First-principles data

trigonal GeO6Si2Zn in P3m1, no. 156 was studied in MACE-MPA-0 (machine-learned potential), where its frequency of the lowest Γ-point optical mode (negative values denote imaginary frequencies) equals 16.72 1/cm.
monoclinic ordered LaTa0.5Nb0.5O4 in P2, no. 3 was studied in MACE-MPA-0 (machine-learned potential), where its frequency of the lowest Γ-point optical mode (negative values denote imaginary frequencies) equals 96.86 1/cm.
tetragonal Co2MoNbSi4 in P-4m2, no. 115 was studied in SevenNet-0 (machine-learned potential), where its frequency of the lowest Γ-point optical mode (negative values denote imaginary frequencies) equals -94.47 1/cm.
Within r2SCAN, rhombohedral F6FeIn in R-3m, no. 166 (remark: not the ground state) is found to have a frequency of the lowest Γ-point optical mode (negative values denote imaginary frequencies) of -120.6 1/cm.